Calculated properties

formula, space group, case, method, remark, result
adsorbed Ni monomer on Cu(111) stretched biaxially by 1.5%, -, -, r²SCAN+rVV10, not checked against measurements, hopping diffusion barrier in the easiest direction 0.057 eV
trigonal yttrium oxyfluoride, -, Zr_Y, DFT-HSE06, a further charge may be stable; this method missed its lab check, highest stable charge 1 e
"W-doped SnO2 (P42/mnm, 2.08% of Sn sites substituted, 5.7×10²⁰ cm⁻³)", -, "neutral dopants arranged periodically, fixed undoped r2SCAN cell, without spin-orbit interaction", DFT-r2SCAN, not checked against measurements, "dopant scattering potential for electrons (rms matrix element times cell volume, between states 0.57 Å⁻¹ apart and 1.07 eV from the band edge) 37 eV Å³"
the gas-phase reaction In(OEt) → In + OEt, -, -, r²SCAN-D4//PBE0-D3(BJ), not checked against measurements; spin-orbit coupling is treated only roughly, bond dissociation enthalpy at 298 K 319.4 kJ/mol
amorphous phase of In-Ga-Zn-O with 2:1:1 cation stoichiometry, -, "O atom (bonded to 2 Ga and 1 Zn; 3.63 Å from the defect) at interstitial H (charge -1; as a hydroxyl; nearest metals In at 2.6 Å, In at 2.6 Å, Ga at 2.6 Å, In at 3.0 Å and In at 3.1 Å)", HSE06 on r²SCAN geometries, "such values missed their lab check; a learned potential made the glass; it may ionize in a larger cell; metals trap two of the electrons, and in HSE06 such forms are almost never as stable as charge +1; includes a lasting rearrangement of the glass", quadrupole coupling C_Q of ¹⁷O 4.55 MHz
amorphous ternary oxide containing indium and zinc in a mole ratio of 1 to 5, -, "Zn atom (neighbours O at 1.90 and 1.93 Å; nearest metal Zn at 2.69 Å; 2.02 Å from the defect) at an O vacancy (charge +1; the missing O was bonded to 1 In and 4 Zn; nearest metals Zn at 2.0 Å, Zn at 2.0 Å, Zn at 2.0 Å, In at 2.5 Å and Zn at 2.7 Å)", DFT-r2SCAN, not checked against measurements; a learned potential made the glass; it may ionize in a larger cell; the isotropic part lacks core polarization; this form is never the stable one in HSE06, isotropic ⁶⁷Zn hyperfine coupling 129 MHz; principal ⁶⁷Zn hyperfine value (smallest in size) 121 MHz; principal ⁶⁷Zn hyperfine value (middle in size) 126 MHz; principal ⁶⁷Zn hyperfine value (largest in size) 138 MHz
bare AlN(10-10), -, "etch step *NH2 + *NH → *N + NH3(g) (NH3 forming from NH2 and a neighbouring NH; once the site has reacted with 3 HF), 0.93 nm² cell", HSE06-D3(BJ)//r²SCAN+rVV10, not checked against measurements; a better way to the gas may need less; the initial surface may have a lower form, "overall barrier (largest rise from any state to a later one, desorption included) 5.01 eV"
Si2N2O, Cmc21, "O on N's site next to interstitial H, charge +1, spin 1/2, about C1 symmetry, nucleus: Si with 1 O at 1.62 Å and 3 N at 1.72 to 1.73 Å, 2.85 Å from the atom with the most spin", DD-PBE0 on HSE06 geometries, this charge is never the stable one; the isotropic part lacks core polarization, isotropic ²⁹Si hyperfine coupling a -1.18 MHz; axial ²⁹Si hyperfine coupling b (A∥ = a + 2b) -0.54 MHz
"Si0.5Ge0.5(100)-(2×1), with one H on each dimer atom, after adsorbing 4.9 HCl per nm²", -, 1.23 nm² cell, r²SCAN+rVV10, "a rebuilt layer, which a real surface needn't reach; one random arrangement of the alloy", number of broken back bonds in the cell 9
free-standing (111) slab of polar orthorhombic (Pca21) ZrO2 with 2 cation layers, -, "polar c axis, bare surfaces", one-shot HSE06 on r²SCAN+rVV10 orbitals and geometries, not checked against measurements; the k-mesh can miss a band edge, ionisation energy (polarization's positive face) 7.66 eV; ionisation energy (polarization's negative face) 8.02 eV; electron affinity (polarization's positive face) 2.30 eV; electron affinity (polarization's negative face) 2.66 eV; calculated band gap (counting any surface states) 5.36 eV
otherwise uncovered silicon (001) surface with 2×1 periodicity, -, "reaction Cl* + H* → HCl(g) (recombinative desorption) at neighbouring atoms of two dimers in one row (Si-Cl and Sn-H), 2.36 nm² slab cell", transition-state theory on rev-vdW-DF2//r²SCAN+rVV10, "r2SCAN+rVV10 missed its lab check on barriers; a state with two lone dangling bonds may have a lower, spin-polarized form; the saddle may be that of another motion", log10 of the rate constant of crossing the barrier in s⁻¹ (400 °C) 3.5; log10 of the rate constant of crossing the barrier in s⁻¹ (600 °C) 5.9; log10 of the rate constant of crossing the barrier in s⁻¹ (800 °C) 7.4; log10 of the rate constant of crossing the barrier in s⁻¹ (1000 °C) 8.5
reaction H2O* → OH* + H* on Si-terminated CoSi2(111) precovered with 5.4 SiCl per nm², -, simulation cell of 1.12 nm² in the surface plane, harmonic transition-state theory on optB88-vdW//rev-vdW-DF2, the same calculation in rev-vdW-DF2 missed its lab check on clean surfaces' barriers; any barrier to entering the layer is left out, "log10 of the reaction probability per collision from the gas (300 °C, if the layer doesn't block it) -1.7"
interstitial boron at the (221)[1-10] Σ9 symmetric tilt grain boundary of CsCl-type NiAl, -, solute concentration at the boundary of 1 atom/0.74 nm², DFT-r2SCAN, not checked against measurements, segregation energy from an interstitial site in bulk NiAl (negative if bound) (most stable site) -1.97 eV
the reaction RhHF5* → RhF5* + H* on Rh(111), -, -, r²SCAN+rVV10//rev-vdW-DF2, this method puts whole depositions too far uphill; the slab's lower magnetic state isn't used, reaction energy (each species adsorbed separately) -0.87 eV
clean Ru(0001), -, "reaction [C4H11O3P]* + Ru(dmbd)(CO)3 → [C4H11O3P]Ru(dmbd)(CO)2* + CO (Ru(dmbd)(CO)3 = tricarbonyl(2,3-dimethylbutadiene)ruthenium) at a full inhibitor layer of butylphosphonic acid (bound by BuPO3H2 → PC4H10O3* + ½ H2; 5.7 per nm²), at a gas pressure of 10 Pa, in a 1.57 nm² simulation cell", transition-state theory on optB88-vdW//r²SCAN+rVV10, "not checked against measurements; from a constrained structure, not a true saddle; the final products' energy is unknown; the reference layer relaxed to a lower form; with estimated vibrations", "log10 of the net rate per site in s⁻¹, ignoring competing reactions (150 °C) -78.8; log10 of the net rate per site in s⁻¹, ignoring competing reactions (250 °C) -64.3; log10 of the net rate per site in s⁻¹, ignoring competing reactions (350 °C) -54.4"
"amorphous Si3N4 with 4.3 NH2 and 4.3 NH per nm², carrying the product of Mo(PhEt)2 → Mo(PhEt)* + PhEt", -, "H2 adsorbed, lateral cell area: 1.16 nm²", r²SCAN+rVV10, not checked against measurements; one patch of a glass that a learned potential made; the precursor's own reaction is doubtful; the slab has a lower form, molecular adsorption energy (negative if bound) -0.12 eV
splitting of adsorbed SiI2CH3 into adsorbed SiICH3 and one iodine adatom on the silicon-terminated (10-11) plane of hexagonal MoSi2, -, -, harmonic transition-state theory on optB88-vdW//rev-vdW-DF2, the same calculation in rev-vdW-DF2 missed its lab check on barriers; the surface itself rearranges, "log10 of the forward rate constant in s⁻¹ (200 °C) 11.2; log10 of the forward rate constant in s⁻¹ (300 °C) 11.5; log10 of the forward rate constant in s⁻¹ (400 °C) 11.7; log10 of the backward rate constant in s⁻¹ (300 °C, per site at unit coverages) 4.5"
low-density a-InGaZnO4 (ρ = 5.24 g/cm³), -, "Ga atom (neighbours O at 1.85, 1.88, 1.95, 1.98 and 2.15 Å; nearest metal Zn at 3.03 Å), pristine, quenched model 2", HSE06 ΔSCF on r²SCAN geometries, not checked against measurements; a learned potential made the glass, core-level Ga 2p binding-energy shift (relative to its element's mean in the defect-free film) -0.16 eV
clean W(110), -, "reaction Mo(PhEt)2 → C16H19Mo* + H* (by C-H scission; Mo(PhEt)2 = bis(ethylbenzene)molybdenum) at a full inhibitor layer of butanethiol (bound by BuSH → C4H9* + S* + ½ H2; 2.7 per nm²), lateral cell area: 1.48 nm²", optB88-vdW//r²SCAN+rVV10, "not checked against measurements; a structure isn't fully relaxed; an unconfirmed saddle; the inhibitors move aside, over an unknown barrier", "transition-state energy (relative to the separated reactants) 0.23 eV; shift of the transition-state energy by the inhibitor (inhibited less uninhibited surface, each at its best site) 3.12 eV"
the reaction MoF6(g) + B2H6(g) → Mo(s) + 2 BF3(g) + 3 H2(g), -, -, ωB97M-V with measured sublimation enthalpies, this method missed its lab check, reaction enthalpy at 298 K -7.38 eV
gaseous SnF(OH)2, -, name: fluorodihydroxotin, PBE0-D3(BJ)//ωB97X-D3(BJ), not checked against measurements, vertical ionization energy 9.63 eV; adiabatic ionization energy 8.70 eV; vertical electron affinity 2.47 eV; adiabatic electron affinity 3.20 eV; anion vertical detachment energy 3.76 eV
gaseous ZnH(SiMe3), -, name: hydrido(trimethylsilyl)zinc, binary-encounter-Bethe (BEB) theory on Hartree-Fock orbitals with an ωB97M-V threshold, not checked against measurements, peak total electron-impact ionization cross section 15.7 Å²; electron energy at the peak of the ionization cross section 70 eV
amorphous phase of In-Ga-Zn-O with 1:3:2 cation stoichiometry, -, "O atom (of a hydroxyl; neighbours Zn at 1.97 Å (which has 4 O), In at 2.11 Å (6 O); H at 0.984 Å; 0.98 Å from the defect) at interstitial H (charge +1; as a hydroxyl; nearest metals Zn at 2.5 Å, In at 2.7 Å, Zn at 2.8 Å, Ga at 3.0 Å and Zn at 3.0 Å)", r²SCAN with half a core hole, such values missed their lab check; a learned potential made the glass, shift of the onset of the O K-edge absorption (relative to the same atom without the defect) 2.32 eV; shift of the centroid of the O K-edge absorption (relative to the same atom without the defect) 1.46 eV
gaseous Ga(SH)3, -, -, PBE0-D3(BJ), -, dipole moment 0.01 D; HOMO energy -7.72 eV; calculated HOMO-LUMO gap 6.54 eV; zero-point energy 74.5 kJ/mol; standard entropy at 298 K 362 J/(mol K); harmonic wavenumber of the strongest infrared band 432 cm-1
an isolated pair of neutral Xe and Cs atoms, -, "lowest electronic state found, classical scattering by the repulsive part of the potential, Cs striking Xe at rest, by laboratory energy", scalar-relativistic r²SCAN, not checked against measurements, nuclear stopping cross section (at 201 eV) 719 eV Å²; nuclear stopping cross section (at 604 eV) 1270 eV Å²; nuclear stopping cross section (at 2012 eV) 2240 eV Å²; nuclear stopping cross section (at 6037 eV) 3500 eV Å²
α-cristobalite SiO2(101) surface with 2.4 OSi(CH3)3 and 2.4 OH groups per nm², -, "C atom (in C7H6O; bonded to H, O and C, and to C of the surface) of reacted benzaldehyde (turned into C8H9O (with CH3 from the slab, on Si)), surface concentration Γ = 0.61 nm⁻²", r²SCAN ΔSCF on r²SCAN+rVV10 geometries, "its lab check passed, but had no case like this; one of several forms of this termination; other products may be lower", "core-level C 1s binding energy (from the vacuum level of the adsorbate-free surface, calibrated to one measured line) 291.35 eV"
the gas-phase dissociative electron attachment e⁻ + BiPh3 → BiPh2 + Ph⁻, -, -, r²SCAN-D4//ωB97X-D3(BJ), not checked against measurements, thermochemical threshold energy at 0 K 1.56 eV
wurtzite GaN, P63mc, "Rh on Ga's site, net spin 0 μB at charge +2 and 1 μB at charge +1", DD-r²SCAN + one-dimensional multiphonon theory with HSE06 coupling, "such values missed their lab check badly, and real capture can be far faster", direct multiphonon capture cross-section at 300 K (hole capture at charge +1) 9e-18 cm²
β-gallium(III) oxide, #12, "O vacancy, threefold-coordinated O site with two octahedral Ga neighbors, charge state +2, free-carrier scattering neglected, defect concentration 1×10²⁰ cm⁻³, 300 K, RTA", r²SCAN + T-matrix and Boltzmann transport, this method missed its lab check on dopants that give free carriers; the defect's scattering is probably a little low; a lower structure may have been missed; this charge state may not be the stable one, phonon frequency (below which 50% of the heat is carried) 2.0 THz; phonon mean free path (below which 50% of the heat is carried) 61 nm
SiH2Cl2 adsorbed on Si-terminated C54-TiSi2(111) precovered with 3.7 N(CH3)2 per nm², -, 1.36 nm² cell, r²SCAN+rVV10//rev-vdW-DF2, the same calculation in rev-vdW-DF2 missed its lab check on clean surfaces; an adsorbed state may be short-lived; it may split as it lands, adsorption energy (negative if bound) -0.36 eV
amorphous phase of In-Ga-Zn-O with 3:1:2 cation stoichiometry, -, "In atom (bonded to 5 O; 3.64 Å from the defect) at interstitial H (charge -1; as H on metal; nearest metals Ga at 1.8 Å, In at 1.8 Å, Zn at 2.9 Å, In at 3.0 Å and In at 3.3 Å)", LAK on r²SCAN geometries, "such values missed their lab check, which had only other elements; a learned potential made the glass; usually not the lowest form at this charge", quadrupole coupling C_Q of ¹¹⁵In 289 MHz
ZnMe2 adsorbed on bare α-Al2O3(0001), -, "non-dissociative adsorption, θ = 0.73 nm⁻²", RPBE-D3//r²SCAN+rVV10, "not checked against measurements; at best metastable, as a reacted form is lower in r2SCAN+rVV10", adsorption energy (negative if bound) -0.66 eV